Crystal, Symmetry, Theory, Result
CsTaMoO6, Imma, r²SCAN, b-axis hole effective mass 1.4 m0; mh* (∥ c) 2.6 m0; hole effective mass along [100] 4.6 m0
monoclinic YRbSi2O6, "C2/c, #15", r²SCAN, energy spacing of the two uppermost valence bands 0.00 eV
orthorhombic SnCaSr, "Pnma, #62", HSE, computed minimum direct energy gap 0.67 eV; bandgap calculated with spin–orbit coupling (SOC) 0.63 eV; computed smallest same-k valence-to-conduction gap with SOC 0.63 eV
rhombohedral DyCe3K4S8, "R-3m, #166", r2SCAN+rVV10, total magnetic moment without the Dy 4f contribution 3 μB per formula unit; μ0M excluding Dy 4f moments 0.080 T
tetragonal In3ZnPd4, "P4/mmm, #123", r²SCAN, ρλ along the worst axis 12.2 ×10⁻¹⁶ Ω m²
RbYCuSe3, P21/m, r2SCAN+rVV10, principal component of the electric field gradient at the copper site -5.18 ×10²¹ V/m²; (Vxx − Vyy)/Vzz at the Cu site 0.47; magnitude of the Cu quadrupole coupling constant 27.5 MHz; highest ν_NQR(Cu) 14.3 MHz
CuAuGa, P42/mmc, r²SCAN, enthalpy of formation -0.07 eV atom⁻¹
Ta3SeI4Br3, P3m1, r2SCAN+rVV10, electron effective mass 2.30 m0